Computed values

Al2C2Sc2Sn (space group R3m) | DFT (LDA) | DOS within ~0.2 eV of E_F: 0.433 states/eV per atom